DFT results

trigonal GeScTe in #164 by r2SCAN => volume 26.5 Å³/atom
orthorhombic BaSnSr in #62 by r2SCAN => volume 41.5 Å³/atom
monoclinic LuO6TaTi in #14 by HSE06 => volume 11.5 Å³/atom
hexagonal silicon mononitride in #194 by HSE06+D3 => theoretical band gap 1.89 eV